Calculated properties

At the DFT (r2SCAN) level, ZrYN2 [P4/mmm, no. 123] shows an Y–N nearest-neighbor distance of 2.36 Å and a Zr–N nearest-neighbor distance of 2.36 Å.